Computed values

When N_O in zinc blende ZnO is calculated with r2SCAN with HSE06 band edges (remark: further charges may be stable), the zero-phonon line for hole capture in charge state -1 is 1.69 eV, the lattice relaxation energy for hole capture by the -1 charge state is 0.38 eV, the average phonon energy for hole capture in charge state -1 is 44 meV, the Huang–Rhys factor (lower bound) for hole capture in the -1 charge state is 8.7, the classical hole capture barrier (q = -1) is 1.10 eV and the luminescence band maximum for radiative capture of a hole by the defect with charge -1 is 1.30 eV.

We ran r2SCAN+rVV10 with HSE06 band edges on Re_Mo in MoS2 (space group P63/mmc, hexagonal) (at the allowed chemical potentials that minimize its formation energy) (remark: further charges may be stable; The perfect crystal gains by a distortion that a defect or a carrier set off in another calculation, so it is probably unstable at 0 K, and these numbers are for the undistorted form) and found that its defect formation enthalpy with the Fermi energy at midgap is 0.78 eV.

When the (100) surface of Zr4GeN2 (space group Cmcm, orthorhombic) (top layer Zr4GeN2, then Zr4GeN2) is calculated with r2SCAN meta-GGA, the surface energy per unit area is 2.1 J/m².

When Ag_Cd in zinc blende CdSe (space group F-43m, cubic) is calculated with r2SCAN+rVV10 with HSE06 band edges (remark: further charges may be stable), the unpaired electron count at charge 0 is 1 and the unpaired electron count at charge -1 is 0.00.